Task: estimate the SCAN+rVV10 result for a neutral Ag-on-Cu antisite in AgCu2BiF8 (space group I422) (24-atom cell, from the pure elements) (remark: doubtful: it includes the strain energy of another functional's geometry).
Answer: defect formation energy 2.5 eV

Q: What does optB88-vdW give for the neutral Y self-interstitial in Y8Ge3PS4 (space group R-3m) (supercell size: 32 atoms, reference: pure elements) (remark: doubtful: it includes the strain energy of another functional's geometry)?
A: The defect formation energy is 4.0 eV.

Q: What does r²SCAN give for a neutral vacancy on the Pt sublattice in PtPd2Te6 (space group P-3m1) (supercell size: 36 atoms, reference: pure elements)?
A: The defect formation energy is 1.9 eV.

Task: estimate the DFT-LDA result for the neutral B interstitial in Sc2ZrGa9 (space group P4/mmm) (supercell size: 48 atoms, reference: pure elements) (remark: doubtful: it includes the strain energy of another functional's geometry).
Answer: defect formation energy 1.7 eV

Task: estimate the r2SCAN+D3(BJ)-ATM result for a neutral vacancy on the Ti sublattice in Ti6Al2O (space group Fm-3m) (supercell size: 36 atoms, reference: pure elements).
Answer: defect formation energy 2.7 eV

Task: estimate the HSE result for the neutral Bi self-interstitial in Sr4Bi2O (space group P2_1/m) (supercell size: 28 atoms, reference: pure elements).
Answer: defect formation energy 0.7 eV

Q: What does r²SCAN give for a neutral vacancy on the Ni sublattice (site 1 of 3) in CoNi3Ge4 (space group Pm) (supercell size: 32 atoms, reference: pure elements)?
A: The defect formation energy is 1.3 eV.

Q: What does GGA-PBEsol give for the neutral Cu interstitial in BaLaF5 (space group C2/c) (supercell size: 28 atoms, reference: pure elements)?
A: The defect formation energy is 4.5 eV.

Q: What does r²SCAN give for a neutral vacancy on the Ca sublattice (site 2 of 2) in Ca2MnTaO6 (space group P2_1/m) (supercell size: 40 atoms, reference: pure elements)?
A: The defect formation energy is 6.8 eV.

Q: What does r2SCAN+rVV10+SOC give for a neutral vacancy on the Mg sublattice (next to 10 Mg and 2 Zr) in Mg14ZrNi (space group P-6m2) (supercell size: 32 atoms, reference: pure elements) (remark: doubtful: it includes the strain energy of another functional's geometry)?
A: The defect formation energy is 1.4 eV.

Q: What does rMS-RPBEl give for a neutral Ir-on-Mo antisite (site 2 of 3) in V6Mo5Ir (space group Immm) (supercell size: 24 atoms, reference: pure elements) (remark: doubtful: it includes the strain energy of another functional's geometry)?
A: The defect formation energy is -1.2 eV.

Q: What does GGA-PBEsol give for a neutral La-on-Pd antisite in La2Pd6BSn (space group C2/m) (supercell size: 30 atoms, reference: pure elements)?
A: The defect formation energy is 0.2 eV.

Task: estimate the HSE result for a neutral Pt vacancy (site 3 of 4) in Ca2Pt7GaP3 (space group I-4m2) (26-atom cell, from the pure elements) (remark: doubtful: it includes the strain energy of another functional's geometry).
Answer: defect formation energy 1.5 eV

Task: estimate the MS-B86bl result for a neutral Ru vacancy in RuNi6Zn (space group P4/mmm) (32-atom cell, from the pure elements) (remark: doubtful: it includes the strain energy of another functional's geometry).
Answer: defect formation energy 0.5 eV

Task: estimate the GGA-PBEsol result for a neutral Ir-on-Ca antisite in CaIrSn3 (space group I4mm) (supercell size: 25 atoms, reference: pure elements).
Answer: defect formation energy 3.1 eV

Task: estimate the GGA-PBEsol result for a neutral Cu-on-Pt antisite in PtPd6Cu (space group P4/mmm) (supercell size: 32 atoms, reference: pure elements).
Answer: defect formation energy -0.2 eV